compound  case  method  remark  surface stress along the 13.39 Å cell edge (tensile positive) [N/m]  surface stress in the in-plane direction orthogonal to the 13.39 Å edge of the surface cell (positive values tensile) [N/m]  surface shear stress magnitude along the 13.39 Å cell vector [N/m]
unsupported 5-cation-layer HfO₂ (1̄11) slab cleaved from the monoclinic P21/c phase  pristine surface, (2×1) cell  r²SCAN+rVV10  not checked against measurements  3.96  2.45  0.09